Simulation summary

We ran DFT-r2SCAN on CeEuCo4Si4 (space group P4/mmm, No. 123) and found that its mean Bader basin volume V_Bader of Ce is 18.5 Å^3, its mean Bader basin volume V_Bader of Eu is 17.3 Å^3, its mean Bader basin volume V_Bader of Co is 13.9 Å^3 and its mean Bader basin volume V_Bader of Si is 15.5 Å^3.
When Mg5Rh3 (space group Cmmm) is calculated with DFT-r2SCAN, the mean Bader basin volume V_Bader of Mg is 5.8 Å^3 and the mean Bader basin volume V_Bader of Rh is 32.4 Å^3.
When Cr2AsO6 (space group P4_2/mnm, No. 136) is calculated with r²SCAN+U, the mean Bader basin volume V_Bader of Cr is 7.1 Å^3, the mean Bader basin volume V_Bader of As is 5.9 Å^3 and the mean Bader basin volume V_Bader of O is 10.8 Å^3.
We ran DFT-r2SCAN on La4PdC (space group C2/c, No. 15) and found that its mean Bader basin volume V_Bader of La is 29.9 Å^3, its mean Bader basin volume V_Bader of Pd is 35.5 Å^3 and its mean Bader basin volume V_Bader of C is 18.6 Å^3.
We ran DFT-r2SCAN on CuScTiS4 (space group Imma) and found that its mean Bader basin volume V_Bader of Cu is 13.8 Å^3, its mean Bader basin volume V_Bader of Sc is 9.8 Å^3, its mean Bader basin volume V_Bader of Ti is 9.0 Å^3 and its mean Bader basin volume V_Bader of S is 24.9 Å^3.
We ran DFT-r2SCAN on SrSiN2 (space group P2_1/c, No. 14) and found that its mean Bader basin volume V_Bader of Sr is 17.2 Å^3, its mean Bader basin volume V_Bader of Si is 3.2 Å^3 and its mean Bader basin volume V_Bader of N is 17.3 Å^3.
When Y3ScFe8 (space group R3m, No. 160) is calculated with DFT-r2SCAN, the mean Bader basin volume V_Bader of Y is 15.1 Å^3, the mean Bader basin volume V_Bader of Sc is 11.7 Å^3 and the mean Bader basin volume V_Bader of Fe is 17.0 Å^3.
When Ca2AuGa3 (space group Fmmm, No. 69) is calculated with DFT-r2SCAN, the mean Bader basin volume V_Bader of Ca is 13.8 Å^3, the mean Bader basin volume V_Bader of Au is 30.4 Å^3 and the mean Bader basin volume V_Bader of Ga is 23.9 Å^3.